Simulation summary

We ran OFR2 on trigonal Ag2 Cu3 Ir1 (P-3m1, No. 164) and found that its heat of formation is 0.12 eV per atom. When Ga3Al2AsBi4 (Imm2) is calculated with r2SCAN, the average volume per atom is 30.1 Å^3/atom.